When OH adsorbed on bare rutile SnO2(110) (coverage 0.78 per nm², intact) is calculated with r²SCAN+rVV10, the d_min(O_ads-Sn_surf) is 2.07 angstrom and the largest change in d(O–H) from the free to the adsorbed molecule is -0.006 angstrom.